DFT results

single Ru adatom at a B step (with a triangular microfacet) of fcc Co(111) by transition-state theory on RPBE (remark: the same calculation in r2SCAN+rVV10 missed its lab check on barriers) => on-terrace surface-diffusion hopping rate per path at 25 °C 3.5e+10 s⁻¹, on-terrace surface-diffusion hopping rate per path at 100 °C 8e+10 s⁻¹